Simulation summary

According to PET-OMAD-S (machine-learned potential), tetragonal Ca5Mg4Al (P4/mmm, no. 123) has an arithmetic mean of the Voigt and Reuss shear moduli of 15.82 GPa, a Hill-averaged Young's modulus of 39.87 GPa, an elastic tensor component C11 of 37.13 GPa, an elastic tensor component C12 of 23.25 GPa, an elastic tensor component C13 of 23.12 GPa and an elastic tensor component C33 of 36.27 GPa. At the r²SCAN level, TiCo3Al2 (P4/mmm) (remark: doubtful) shows an arithmetic mean of the Voigt and Reuss shear moduli of 101.7 GPa, a Hill-averaged Young's modulus of 256.4 GPa, an elastic tensor component C11 of 276.1 GPa, an elastic tensor component C12 of 133.0 GPa, an elastic tensor component C13 of 128.8 GPa and an elastic tensor component C33 of 274.8 GPa.